Computed values

compound, symmetry, method, remark, result
Mo6 V1 W1, "Cmmm, orthorhombic", r²SCAN, -, permittivity at 633 nm (ε1) -1.3; permittivity at 633 nm (ε2) 28
Ge2 Rh9 Sn3 Y3, "P-62m, hexagonal", r²SCAN, "metallic, and in good metals electrons carry most of the heat", bulk over shear modulus 2.21; longitudinal sound speed 5.21 km/s; transverse sound speed 2.77 km/s; mean sound speed 3.09 km/s; Debye temperature 357 K; minimum lattice thermal conductivity 0.90 W/(m K)
As2 O8 Sn1 Sr1, "C2/m, monoclinic", r²SCAN, -, "electrons per atom (filled shells, As 4p) 1.2; band centre from the valence band top (filled shells, As 4p) -4.51 eV; electrons per atom (filled shells, O 2p) 5.0; band centre from the valence band top (filled shells, O 2p) -2.28 eV"
Co1 Rh1 Ti2, "P4/mmm, tetragonal", r²SCAN, -, "electrons per atom (filled shells, Ti 3d) 2.9; band centre from the Fermi level (filled shells, Ti 3d) -2.51 eV; electrons per atom (filled shells, Co 3d) 7.7; band centre from the Fermi level (filled shells, Co 3d) -2.78 eV; electrons per atom (filled shells, Rh 4d) 8.3; band centre from the Fermi level (filled shells, Rh 4d) -3.62 eV"